DFT results

F on O's site in amorphous InGaZnO4 of low density (4.75 g/cm³), at an O site originally bonded to Zn at 1.95 Å, Zn at 2.00 Å, Zn at 2.05 Å, In at 2.06 Å by hybrid DFT (HSE06) (remark: a learned potential made the glass; not checked against measurements; one site in one model) -> ΔE for filling V_O with ½F₂ (q = 0 → +1, E_F = E_CBM, negative if favorable) -4.32 eV, ΔE for filling V_O with ½F₂ (q = +2 → +1, E_F = E_CBM, negative if favorable) -4.66 eV